First-principles data

Formula, Symmetry, Theory, Remark, Result
Ta₅Sb₄, I4/m, r²SCAN, -, phonon cut-off frequency ν_max 227 cm^-1; mean vibrational frequency 140 cm^-1; Debye temperature from the mean phonon frequency 269 K; largest phonon DOS gap 0 cm^-1; ZPVE 26.1 meV per atom; isochoric specific heat capacity (298 K) 0.155 kJ/(kg K)
CoMnCrO4, P4122, r2SCAN+U, -, phonon cut-off frequency ν_max 682 cm^-1; mean vibrational frequency 404 cm^-1; Debye temperature from the mean phonon frequency 775 K; largest phonon DOS gap 0 cm^-1; ZPVE 75.2 meV per atom; isochoric specific heat capacity (298 K) 0.548 kJ/(kg K)
CuAsTeO₆, P-31c, r²SCAN, "may be too low, without LO-TO splitting", phonon cut-off frequency ν_max 675 cm^-1
CdAg₂SiTeSe₃, Cm, r2SCAN+rVV10, -, phonon cut-off frequency ν_max 420 cm^-1; frequency of the highest longitudinal optical (LO) mode at the Γ point 420 cm^-1; mean vibrational frequency 143 cm^-1; Debye temperature from the mean phonon frequency 274 K; largest phonon DOS gap 149 cm^-1; ZPVE 26.5 meV per atom